DFT-PBE gives fluorite-type silica [Fm-3m] a total-energy difference E − E_C2/c of 1232 meV per atom.
PW91 gives α-cristobalite GeO2 [P41212] a total-energy difference E − E_C2/c of -30.86 meV per atom.